Computed values

rev-vdW-DF2 gives Al(Me-amd)(CH<sub>3</sub>)<sub>2</sub> on RuAl(110), mixed Al/Ru termination (Me-amd: N,N'-dimethylacetamidinate) (remark: this method missed its lab check on binding energies; some starts fell apart, so it may be short-lived) a harmonic free energy of adsorption at 10 Pa (200 °C) of -0.41 eV, a harmonic free energy of adsorption at 10 Pa (300 °C) of -0.07 eV and a harmonic free energy of adsorption at 10 Pa (400 °C) of 0.28 eV.

r2SCAN+rVV10//rev-vdW-DF2 gives CHCNH<sub>2</sub> on θ-CuAl<sub>2</sub>(101), Al/Cu termination (remark: the same calculation in rev-vdW-DF2 missed its lab check on binding energies) a harmonic free energy of adsorption at 10 Pa (200 °C) of -1.36 eV, a harmonic free energy of adsorption at 10 Pa (300 °C) of -1.08 eV and a harmonic free energy of adsorption at 10 Pa (400 °C) of -0.80 eV.

r2SCAN+rVV10//rev-vdW-DF2 gives AlClF2 adsorbed on Al-terminated NiAl(100) (remark: the same calculation in rev-vdW-DF2 missed its lab check on binding energies) a harmonic free energy of adsorption at 10 Pa (200 °C) of -1.78 eV, a harmonic free energy of adsorption at 10 Pa (300 °C) of -1.52 eV and a harmonic free energy of adsorption at 10 Pa (400 °C) of -1.26 eV.

rev-vdW-DF2 predicts that PH<sub>3</sub> surface species on a Mo<sub>5</sub>Si<sub>3</sub>(110) slab with silicon termination (remark: this method missed its lab check on binding energies) has a harmonic free energy of adsorption at 10 Pa (200 °C) of -0.17 eV, a harmonic free energy of adsorption at 10 Pa (300 °C) of 0.08 eV and a harmonic free energy of adsorption at 10 Pa (400 °C) of 0.32 eV.

r2SCAN+rVV10//rev-vdW-DF2 gives SiCl<sub>3</sub>N(CH<sub>3</sub>)<sub>2</sub>* on Si-terminated HfSi(210) (cell axes b < c < a) (remark: the same calculation in rev-vdW-DF2 missed its lab check on binding energies) a harmonic free energy of adsorption at 10 Pa (200 °C) of 0.46 eV, a harmonic free energy of adsorption at 10 Pa (300 °C) of 0.75 eV and a harmonic free energy of adsorption at 10 Pa (400 °C) of 1.04 eV.

RPBE//rev-vdW-DF2 gives Al(EtCp)Cl2 adsorbed on Al-terminated Ni2Al3(10-11) (remark: the same calculation in rev-vdW-DF2 missed its lab check on binding energies) a harmonic free energy of adsorption at 10 Pa (200 °C) of 0.03 eV, a harmonic free energy of adsorption at 10 Pa (300 °C) of 0.30 eV and a harmonic free energy of adsorption at 10 Pa (400 °C) of 0.57 eV.

rev-vdW-DF2 gives SiF<sub>3</sub>CH<sub>3</sub> adsorbed on a Si-terminated ZrSi<sub>2</sub>(021) slab (axes c < a < b) (remark: this method missed its lab check on binding energies) a harmonic free energy of adsorption at 10 Pa (200 °C) of 0.85 eV, a harmonic free energy of adsorption at 10 Pa (300 °C) of 1.07 eV and a harmonic free energy of adsorption at 10 Pa (400 °C) of 1.29 eV.

r2SCAN+rVV10//rev-vdW-DF2 gives Pt(111) with adsorbed SiF<sub>2</sub> (remark: the same calculation in rev-vdW-DF2 missed its lab check on binding energies) a harmonic free energy of adsorption at 10 Pa (200 °C) of -2.66 eV, a harmonic free energy of adsorption at 10 Pa (300 °C) of -2.40 eV and a harmonic free energy of adsorption at 10 Pa (400 °C) of -2.15 eV.

optB88-vdW//rev-vdW-DF2 predicts that Al(iPr-amd)Cl<sub>2</sub>(ads) on CoAl(110) (Al/Co surface plane) (iPr-amd: N,N'-diisopropylacetamidinate) (remark: the same calculation in rev-vdW-DF2 missed its lab check on binding energies; the program warned about an electronic state) has a harmonic free energy of adsorption at 10 Pa (200 °C) of -0.03 eV and a harmonic free energy of adsorption at 10 Pa (300 °C) of 0.30 eV.

RPBE//rev-vdW-DF2 predicts that Cu(Me-amd) adsorbed on Al/Cu-terminated η2-CuAl(001) (axes b < c < a) (Me-amd: N,N'-dimethylacetamidinate) (remark: the same calculation in rev-vdW-DF2 missed its lab check on binding energies) has a harmonic free energy of adsorption at 10 Pa (200 °C) of -1.46 eV, a harmonic free energy of adsorption at 10 Pa (300 °C) of -1.14 eV and a harmonic free energy of adsorption at 10 Pa (400 °C) of -0.82 eV.

r2SCAN+rVV10//rev-vdW-DF2 gives H2 adsorbed on Rh(100) (remark: the same calculation in rev-vdW-DF2 missed its lab check on binding energies; some starts fell apart, so it may be short-lived) a harmonic free energy of adsorption at 10 Pa (200 °C) of 0.58 eV, a harmonic free energy of adsorption at 10 Pa (300 °C) of 0.71 eV and a harmonic free energy of adsorption at 10 Pa (400 °C) of 0.84 eV.

RPBE//rev-vdW-DF2 predicts that cyclo[C(CHCH<sub>3</sub>)CHCHCHCH] on the mixed Ni/Si-terminated (010) surface of NiSi (b < a < c setting) (remark: the same calculation in rev-vdW-DF2 missed its lab check on binding energies) has a harmonic free energy of adsorption at 10 Pa (200 °C) of 0.04 eV, a harmonic free energy of adsorption at 10 Pa (300 °C) of 0.36 eV and a harmonic free energy of adsorption at 10 Pa (400 °C) of 0.67 eV.

r2SCAN+rVV10//rev-vdW-DF2 gives AlBr2Cl adsorbed on Al-terminated D023-ZrAl3(110) (remark: the same calculation in rev-vdW-DF2 missed its lab check on binding energies) a harmonic free energy of adsorption at 10 Pa (200 °C) of -1.06 eV, a harmonic free energy of adsorption at 10 Pa (300 °C) of -0.80 eV and a harmonic free energy of adsorption at 10 Pa (400 °C) of -0.54 eV.

rev-vdW-DF2 predicts that NO adsorbed on Si/Ti-terminated C54-TiSi2(131) (axes a < b < c) (remark: this method missed its lab check on binding energies) has a harmonic free energy of adsorption at 10 Pa (200 °C) of -2.47 eV, a harmonic free energy of adsorption at 10 Pa (300 °C) of -2.21 eV and a harmonic free energy of adsorption at 10 Pa (400 °C) of -1.95 eV.

r2SCAN+rVV10//rev-vdW-DF2 gives C6H6 adsorbed on Si/Ti-terminated Ti5Si3(0001) (remark: the same calculation in rev-vdW-DF2 missed its lab check on binding energies; run without spin, with rev-vdW-DF2's change with spin added; the program warned about an electronic state) a harmonic free energy of adsorption at 10 Pa (200 °C) of -0.84 eV, a harmonic free energy of adsorption at 10 Pa (300 °C) of -0.59 eV and a harmonic free energy of adsorption at 10 Pa (400 °C) of -0.33 eV.

r2SCAN+rVV10//rev-vdW-DF2 gives SiCl<sub>3</sub>CH<sub>3</sub> adsorbed on CoSi<sub>2</sub>(110) exposing both Co and Si atoms (remark: the same calculation in rev-vdW-DF2 missed its lab check on binding energies) a harmonic free energy of adsorption at 10 Pa (200 °C) of 0.68 eV, a harmonic free energy of adsorption at 10 Pa (300 °C) of 0.92 eV and a harmonic free energy of adsorption at 10 Pa (400 °C) of 1.16 eV.

optB88-vdW//rev-vdW-DF2 predicts that Ru(C2H5)Cp(CO)2 adsorbed on Ru(10-11) (remark: the same calculation in rev-vdW-DF2 missed its lab check on binding energies; some starts fell apart, so it may be short-lived) has a harmonic free energy of adsorption at 10 Pa (400 °C) of -1.13 eV.

optB88-vdW//rev-vdW-DF2 predicts that Sc(Me-amd)Cp2 adsorbed on Sc/Si-terminated ScSi(010) (axes c < a < b) (Me-amd: N,N'-dimethylacetamidinate) (remark: the same calculation in rev-vdW-DF2 missed its lab check on binding energies; an adsorbate's ring lies on the surface, and has nearly left its metal; some starts fell apart, so it may be short-lived) has a harmonic free energy of adsorption at 10 Pa (200 °C) of -1.07 eV, a harmonic free energy of adsorption at 10 Pa (300 °C) of -0.71 eV and a harmonic free energy of adsorption at 10 Pa (400 °C) of -0.35 eV.